Computed values

Calculations on a (101̄0) slab of hexagonal Y₃Pt₂AuZn₃ [No. 189] (12.6 Å thick layer) with r2SCAN+SOC yield a density of states within about 0.2 eV of the Fermi energy of 0.679 states/eV per atom.
With GGA-PBEsol, we obtain for a (100) slab of tetragonal ZrIr₂In [No. 139] (6.4 Å thick layer) a density of states within about 0.2 eV of the Fermi energy of 0.850 states/eV per atom.
Calculations on the (100) surface of Hf2PdGe2 [P4/mbm] (9.8 Å film) with GGA-PBEsol yield a density of states within about 0.2 eV of the Fermi energy of 0.608 states/eV per atom.
With vdW-DF-C09, we obtain for a (010) slab of monoclinic Zr₂NiCu [No. 11] (8.3 Å thick layer) a density of states within about 0.2 eV of the Fermi energy of 0.984 states/eV per atom.